Computed values

crystal & space group & method & remark & formation energy [eV atom⁻¹] \\
\hline
NbWSe2Te2 & P3m1 & SCAN+rVV10 & - & -0.45 \\
Zn5S2SeTe2 & R3m & hybrid DFT (HSE06) & - & -0.75 \\
BaSrW2O8 & I-4m2 & DFT-PBEsol & - & -2.66 \\
Ni2AuSn & Fm-3m & hybrid DFT (HSE06) & doubtful: it includes the strain energy of another functional's geometry & -0.15 \\